SCAN+rVV10 run on Li4Tl2Al2Se3S5 in P1 (remark: doubtful: it includes the strain energy of another functional's geometry) finished: energy of formation = -1.09 eV per atom
DFT-r2SCAN run on Ba₂Pd₄AuSn₃ in P4̄m2, neutral tin vacancy defect (4-fold site), supercell size: 40 atoms, reference: pure elements (remark: doubtful) finished: defect formation energy = 1.42 eV
DFT-r2SCAN run on LaAgZn₂ in Fm3̄m, aluminum atom occupying a zinc lattice site, substitution level 1/16 finished: density of states within about 0.4 eV of the Fermi level = 0.428 states/eV per atom
DFT-PBEsol run on Li₆S₂Se(101) in I4/mmm, 11.9-Å-thick slab finished: electron affinity = 1.73 eV
GFN1-xTB (tight binding) run on Pt₃TeS₂Se₃ in P3m1 finished: density of states within about 0.4 eV of the Fermi level = 0.311 states/eV per atom
HSE06+BSE run on Ge₂Mg₂Se₃Te in Cm finished: median energy of the optical transitions = 3.116 eV
optB86b-vdW run on Nb₄Ru₅Ir(100) in P1̄, 8.9-Å-thick slab finished: density of states within about 0.2 eV of the Fermi level = 0.758 states/eV per atom
DFT (LDA) run on MgIn₈Bi₆ in R3̄, lead atom occupying a bismuth lattice site, substitution level 1/12 finished: density of states within about 0.4 eV of the Fermi level = 0.413 states/eV per atom
r²SCAN+SOC run on TiMoSi in P31m, niobium atom occupying a titanium lattice site, substitution level 1/9 finished: density of states within about 0.4 eV of the Fermi level = 0.766 states/eV per atom
DFT-PBEsol run on Ca2Ag2CoO2S2 in I4/mmm finished: net moment = 0.21 μB per atom
r²SCAN+rVV10 run on Mg3Y3IrPt2 in P31m, neutral N interstitial, 27-atom cell finished: density of states within about 0.4 eV of the Fermi level = 0.535 states/eV per atom
DFT-PBEsol run on AlB2-type zirconium diboride in P6/mmm finished: energy of formation = -1.08 eV per atom [measured: formation enthalpy -324 kJ/mol, or -1.119 eV/atom (298 K)]
SevenNet-0 (machine-learned potential) run on AgCu₆ in I4/mmm, platinum atom occupying a silver lattice site, substitution level 1/5 finished: substitution energy = -0.57 eV
DFT-PBEsol run on Y₃PtAl₃Ge₂ in P6̄2m finished: volume = 19.3 Å³ per atom
DFT-r2SCAN run on Hf2NiC in Cmcm, (110) surface, 6.5 Å film finished: surface energy = 2.69 J/m²
optB86b-vdW run on HfZrBi(100) in I4mm, 11.2-Å-thick slab (remark: doubtful: it includes the strain energy of another functional's geometry) finished: surface energy = 1.73 J/m²
DD-RSH-CAM run on SrHfO3 in Cmcm finished: calculated widest gap near the Fermi level = 7.047 eV, calculated gap between filled and empty levels = 7.047 eV [measured: SrHfO3 (cubic perovskite, Pm-3m): band gap 6.1 eV]
mBEEF run on Ag₂SiTe₃ in Imm2 finished: calculated band gap = 0.00 eV
SevenNet-l3i5 (machine-learned potential) run on CaCo₃B₂ in P6/mmm, lanthanum atom occupying a calcium lattice site, substitution level 1/6 finished: substitution energy = -0.32 eV
PBEsol+DMFT run on Mn₃Ga₂Al in Cmmm finished: calculated band gap = 0.00 eV
PBEsol+DMFT run on Zr₂Ti₂CrN₅ in I4/mmm, neutral zirconium vacancy defect, 50 atoms/cell finished: largest lasting moment of a d shell in the paramagnet = 3.120 μB, largest instantaneous moment of a d shell = 3.356 μB
DFT (LDA) run on SnBr2 in P63/m, (0001) surface, 8.8 Å film finished: ionization potential = 6.66 eV
DFT-PBEsol run on Ru2BiO6 in P-31m, neutral Ru vacancy, 27-atom cell finished: density of states within about 0.4 eV of the Fermi level = 0.637 states/eV per atom
DFT-HSE06 run on Nb5Ir4Pd in P4/mmm, (110) surface, 6.0 Å film finished: density of states within about 0.2 eV of the Fermi level = 0.656 states/eV per atom